Task: estimate the PBE0 result for the vacancy–vacancy complex (V_{O}–V_{Hf}) in HfSiO4 (I41/amd) (remark: v_Hf(-4) may not be converged).
Answer: association energy for (V_{Hf}–V_{O}) (q = -2) from V_{Hf} (q = -4) + V_{O} (q = +2) (isolated defects minus complex) 3.80 eV and association energy for (V_{Hf}–V_{O}) (q = -3) from V_{Hf} (q = -4) + V_{O} (q = +1) (isolated defects minus complex) 2.66 eV

Task: estimate the HSE06 hybrid DFT result for a (101) slab of chalcopyrite MgSiAs2 (top layer half a plane of As, then Mg, from the bulk band edges).
Answer: VBM depth below vacuum 5.0 eV

Task: estimate the r²SCAN with HSE06 band edges result for a N-on-S substitution (N_{S}) in wurtzite-stannite Cu2ZnGeS4 (Pmn21) (2a site at (0, 0.68, 0.36)) (remark: further charges may be stable).
Answer: emission FWHM at 300 K for electron capture in charge state 0 0.23 eV

Q: What does r2SCAN meta-GGA give for a (102) slab of bandylite (Cu[B(OH)4]Cl) (top layer half a plane of H, then O (out of OH), half a plane of Cu2O2H2Cl2, H (out of OH), BO, O, half a plane of H and 2 H)?
A: The local magnetic moment of the topmost Cu atoms is 0.67 μ_B.

Task: estimate the HSE06 hybrid DFT result for a (311) slab of V2O5 (C2/m) (top layer half a plane of O, then V, half a plane of O and O, from the bulk band edges).
Answer: VBM depth below vacuum 9.3 eV

Q: What does r2SCAN meta-GGA give for a (110) slab of C15 CaPt2 (top layer half a plane of Pt, then CaPt)?
A: The surface energy is 1.5 J m⁻².

Q: What does r²SCAN+rVV10 with HSE06 band edges give for Se on the Cd site (Se_{Cd}) in Cd3BeSe4 (P-43m)?
A: The (+/2+) double donor level above the valence band is 0.22 eV, the (+/2+) double donor level below the conduction band is 1.90 eV, the (0/+) donor level above the valence band is 0.58 eV, the (0/+) donor level below the conduction band is 1.54 eV, the (2-/0) transition level above the valence band is 1.65 eV and the (2-/0) transition level below the conduction band is 0.47 eV.

Task: estimate the r2SCAN meta-GGA result for a (110) slab of luzonite Ga3AlAs4 (P-43m) (top layer GaAlAs2, then Ga2As2, from the bulk band edges).
Answer: VBM depth below vacuum 5.2 eV

Task: estimate the DD-RSH-CAM result for a Ge-on-P substitution (Ge_{P}) in Ca5P8 (C2/m) (atomic position 4i: 0.45, 0, 0.34).
Answer: (-/+) transition level above the valence band 0.20 eV and (-/+) transition level below the conduction band 1.78 eV

Q: What does r2SCAN meta-GGA give for a (101) slab of Cu2GeS3 (Imm2) (top layer 3 S, then Ge)?
A: The WF is 6.2 eV.

Task: estimate the HSE06 hybrid DFT result for an Al-on-Si substitution (Al_{Si}) in Si2(CN2)N2 (Aea2) (remark: further charges may be stable).
Answer: (0/+) donor level above the valence band 0.07 eV, (0/+) donor level below the conduction band 5.72 eV, (-/0) acceptor level above the valence band 0.63 eV and (-/0) acceptor level below the conduction band 5.16 eV

Q: What does r²SCAN+rVV10 give for Nd4PmTm3Se8 (R-3m)?
A: The volume per atom is 25 Å³/atom.

Q: What does r2SCAN meta-GGA give for the (10-1) surface of Mg5CdO6 (C2/m) (ending in O over Mg5CdO4)?
A: The energy of the lowest unoccupied surface state below the CBM is 0.59 eV and the isotropic surface stress f (tensile positive) is 3.5 N/m.

Task: estimate the r²SCAN+U result for a neutral Ba vacancy in 15R-BaMnO3 (R-3m) (site 6c at 0 0 0.13, Ba-rich).
Answer: formation energy 9.8 eV

Q: What does r²SCAN with HSE06 band edges give for a F-on-O substitution (F_{O}) in YBS3O12 (C2/c) (8f site at (0.02, 0.11, 0.12), most favorable growth conditions for the defect)?
A: The midgap formation energy is 1.06 eV.

Q: What does r2SCAN meta-GGA give for a (0001) slab of PrVGe3 (P63/mmc) (top layer V, then PrGe3)?
A: The WF is 3.3 eV.

Q: What does r²SCAN with HSE06 band edges give for CsMgH3 (R-3m)?
A: The p-type doping limit above the VBM is 1.95 eV and the n-type doping limit below the CBM is -0.10 eV.

Task: estimate the r2SCAN meta-GGA result for a neutral Ti vacancy in Ti3VN4 (Cmmm) (site 2a at 0 0 0, Ti-rich).
Answer: formation energy 3.0 eV

Q: What does r2SCAN meta-GGA give for Na on Zn's site next to a vacancy of Zn in zinc-blende ZnS (F-43m) (remark: Na_Zn–v_Zn can rearrange into a lower defect)?
A: The (3-/-) transition level above the valence band is 1.29 eV.

Task: estimate the r2SCAN meta-GGA result for the (100) surface of W10O29 (P2/m) (ending in WO2 over O and WO).
Answer: WF 4.7 eV

Q: What does r2SCAN meta-GGA give for a (110) slab of KDy(CO3)2 (C2/c) (top layer O, then K, from the bulk band edges) (remark: 4f levels left out)?
A: The CBM depth below vacuum is 2.1 eV.

Task: estimate the r2SCAN meta-GGA result for the (001) surface of NaNd2IrO6 (P21/c) (ending in 2 O over NaIr, from the bulk band edges) (remark: 4f levels left out).
Answer: VBM depth below vacuum 5.0 eV

Task: estimate the r²SCAN with HSE06 band edges result for an O-on-N substitution (O_{N}) in MoN2 (P63/mmc) (atomic chemical potentials pinned by the products of host decomposition).
Answer: formation energy E_f of the defect with charge +1 for a Fermi level at the top of the valence band 1.61 eV, formation energy E_f of the defect with charge 0 for a Fermi level at the top of the valence band 2.40 eV and formation energy E_f of the defect with charge -1 for a Fermi level at the top of the valence band 3.41 eV

Task: estimate the r²SCAN+rVV10 with HSE06 band edges result for Nb on W's site in 2H-WS2 (P63/mmc) (in the growth that favours it most).
Answer: midgap formation energy -0.47 eV